First-principles data

SiC (F-43m), Ta migration by the interstitial mechanism, 3C, charge +1; r²SCAN (remark: r2SCAN's barrier changed by -0.30 eV from the smaller supercell to the larger, so it may not be converged in the cell's size; In r2SCAN, at the lowest form, the triplet lies only +0.33 eV from the closed shell before it relaxes, and it has a path only in the smaller cell); barrier to long-range migration in three dimensions: 1.24 eV